First-principles data

Q: What does r²SCAN give for ZnAl2O4 spinel (Fd-3m) (-0.5% biaxial strain in the (001) plane)?
A: The calculated smallest valence-to-conduction band gap at the same k-point is 4.810 eV.

Q: What does r²SCAN give for Lu2Al2GaN5 (R-3m) (-3.6% uniaxial strain along [1-100], other dimensions held)?
A: The calculated smallest valence-to-conduction band gap at the same k-point is 1.995 eV.

Task: estimate the HSE06 result for MgHg₂S₃ (Cmc2₁).
Answer: calculated smallest valence-to-conduction band gap at the same k-point 1.716 eV and hole effective mass (harmonic mean over directions) 0.436 m0

Q: What does HISS give for RbAuH₂I₄ (I222)?
A: The calculated smallest valence-to-conduction band gap at the same k-point is 3.725 eV and the hole effective mass (harmonic mean over directions) is 1.005 m0.

Q: What does PBE0 give for B₂NP (R3m) ((10-10) plane strained biaxially by +1.5%)?
A: The calculated smallest valence-to-conduction band gap at the same k-point is 2.801 eV.

Task: estimate the HSE06+D3 result for hydrogen bromide phase III (Cmc2₁) (under an applied pressure of 0.5 GPa).
Answer: calculated smallest valence-to-conduction band gap at the same k-point 6.005 eV

Task: estimate the DD-RSH-CAM+SOC result for tetragonal zirconia.
Answer: calculated smallest valence-to-conduction band gap at the same k-point 6.898 eV
In experiments on ZrO2 (tetragonal, P42/nmc), the smallest direct gap is 5.87 eV (film, nanostructure, 5 nm layers in Al2O3 nanolaminate, Al2O3 absorption subtracted, optical transmission and reflection).

Task: estimate the HSE06 result for La2GeMoO8 (I-4) (+0.8% biaxial strain in the (001) plane).
Answer: calculated smallest valence-to-conduction band gap at the same k-point 4.060 eV

Q: What does GGA-PBEsol give for Mg₂STe (Pmn2₁) (under an applied pressure of 1.5 GPa)?
A: The calculated smallest valence-to-conduction band gap at the same k-point is 1.965 eV.

Task: estimate the LDA result for wurtzite ZnS (P63mc) (+1% biaxial strain in the (10-10) plane).
Answer: calculated smallest valence-to-conduction band gap at the same k-point 1.835 eV
When unstrained ZnS (2H, P63mc) is measured, the band gap is 3.91 eV (2 K, gap at Gamma).

Q: What does DD-r2SCANH give for MgCdZnS₃ (P1) (at the lattice parameters of MgCdZnSe₃)?
A: The calculated smallest valence-to-conduction band gap at the same k-point is 3.409 eV.

Task: estimate the HISS result for cobalt phosphoselenide (Pmn2₁) (remark: doubtful).
Answer: calculated smallest valence-to-conduction band gap at the same k-point 2.208 eV

Q: What does mTASK give for In₂GaP₃ (I-4m2) (under an applied pressure of 2 GPa)?
A: The calculated smallest valence-to-conduction band gap at the same k-point is 2.188 eV.

Task: estimate the GW (G0W0 from r2SCAN) result for BeZnGe₂Sb₃P (P1).
Answer: calculated smallest valence-to-conduction band gap at the same k-point 1.060 eV

Task: estimate the HSE06 result for GaAlN2 (Pmmn) (+1.5% shear strain between [010] and [001]).
Answer: calculated smallest valence-to-conduction band gap at the same k-point 3.741 eV

Q: What does SCAN0 give for FrCsAt₂ (P4/mmm) ((001) plane strained biaxially by +0.8%)?
A: The calculated smallest valence-to-conduction band gap at the same k-point is 4.480 eV.